Computed values

- the Si vacancy on Ir/Si-terminated MnP-type IrSi(010), ideal cut: RPBE (remark: not checked against measurements; the perfect crystal would probably distort at 0 K; this ideal face wouldn't be stable in equilibrium; the crystal distorts easily, so it may depend on the cell; may not be converged with the cell's size) effective formation energy with chemical potentials set by the stoichiometric bulk crystal at 300 °C 0.41 eV
- the Al vacancy on Al/Ni-terminated CsCl-type NiAl(211), ideal cut: DFT-r2SCAN (remark: not checked against measurements) effective formation energy with chemical potentials set by the stoichiometric bulk crystal at 300 °C 0.67 eV